Simulation summary

Task: estimate the r2SCAN result for orthorhombic U3Co2Ge7 in Cmmm.
Answer: net magnetization 0.00 μB per atom

Task: estimate the r2SCAN+rVV10 result for monoclinic BiScSe3 (10-1) in P21/m.
Answer: ionization potential 5.74 eV